Calculated properties

H ingress at the Si-terminated (021) face of ZrSi2 (setting with b > a > c, 1.6 H per nm², inward path from the most stable surface site to the most stable site up to 2.58 Å deep) was studied in BEEF-vdW on rescaled rev-vdW-DF2 geometries (remark: not checked against measurements), where its ZPE-uncorrected overall barrier equals 0.95 eV.